First-principles data

- trigonal RaAs2O6 (P-31m), (10-11)-oriented surface, film thickness 10.4 Å: PBEsol (remark: doubtful: the cell isn't fully relaxed) surface energy 0.56 J/m2